Computed values

Al2Ga3InN6 (R3) (-3% biaxial strain parallel to (11-20)) was studied in r²SCAN, where its calculated energy gap equals 2.6 eV. Zn4HgCdSe6 (P3m1) was studied in LDA (remark: doubtful: the gap is so narrow that the bands may be crossed or inverted), where its calculated energy gap equals 0.0 eV.